{"formula": "KRbZnSe2", "sg": "Ima2, #46", "xc": "r2SCAN+D3(BJ)", "ΔH_mix relative to K2ZnSe2 (Ibam) and Rb2ZnSe2 (Ibam) [meV atom⁻¹]": 4.796}